Formula  System  Theory  Mean atomic charge of Al from Bader analysis [e]  Mean atomic charge of Lu from Bader analysis [e]  Mean atomic charge of Sc from Bader analysis [e]  Mean atomic charge of N from Bader analysis [e]
layered hexagonal Al0.83Sc0.17N doped with 12.5 cat% Lu, held flat  relaxed lattice parameters and positions (zero stress), one Al34Sc8Lu6N48 SQS, no configurational averaging  r2SCAN+rVV10  2.51  1.92  1.88  -2.33